alpha-Al2O3, iridium replacing aluminum, spin-polarized, total moment 0 μB at charge state 0 and 1 μB at charge state -1 / DD-r²SCAN + one-dimensional multiphonon theory with HSE06 coupling (remark: from an extrapolated curve; such values missed their lab check badly, and real capture can be far faster) / direct multiphonon capture cross-section at 300 K (electron capture at charge 0) 6.1e-16 cm²